rock-salt europium sulphide, U: 6.6, valence: 2 | r²SCAN+U | uppermost filled 4f level position calculated with r2SCAN + Hubbard U: -0.9 eV | energy position of the first unoccupied 4f state from r²SCAN+U: 10.8 eV